Q: What does LAK on r2SCAN geometries give for an O atom (bonded to 2 Ga and 1 Zn; 3.84 Å from the defect) at an O vacancy holding one H (charge -1; as H on metal; the missing O was bonded to 3 In and 1 Ga; nearest metals In at 1.6 Å, In at 1.8 Å, In at 2.2 Å, Zn at 3.5 Å and Ga at 3.6 Å) in InGaZnO₄ in the amorphous state (remark: such values missed their lab check; a learned potential made the glass; metals trap two of the electrons, and in HSE06 such forms are almost never as stable as charge +1)?
A: The NQCC C_Q for ¹⁷O is 5.60 MHz.